| Compound | Space group | Case | Functional | Remark | Result |
|---|---|---|---|---|---|
| trigonal Co2Zn2Si | P-3m1 | - | WC | - | heat of formation -0.22 eV atom⁻¹ |
| infinite-layer CaCuO2 | - | +2% uniaxial strain along [100], other dimensions held | DFT (r2SCAN) | - | nearest-neighbor distance averaged over all atoms 2.068 Å; shortest Ca–neighbor distance in the first coordination shell 2.485 Å; maximum first-shell bond length around calcium 2.515 Å |
| monoclinic ordered Sn0.5Ge0.5 | C2/m | - | WC | - | density of electronic states g(E) within roughly 0.2 eV on either side of the Fermi level 0.438 states/eV per atom; average Fermi velocity 9.858 10⁵ m/s |
| YPdAgGe2 | I-4m2 | - | BEEF-vdW | - | heat of formation -0.51 eV atom⁻¹ |
| trigonal SnB2O3F2 | P31m | - | vdW-DF2 | - | volume 11.0 Å³ per atom |
| tetragonal Sc2CoAg | P4/mmm | - | SOGGA | doubtful | net magnetic moment μ 0.09 μ_B/atom |
| cubic W6PtAl | Pm-3 | - | HSE12s | - | lowest zone-center optical phonon frequency (negative if imaginary) 110.9 cm-1 |
| hexagonal RbIn2TlSe4 | P-6m2 | - | DFT (r2SCAN) | - | static relative permittivity 18.7 |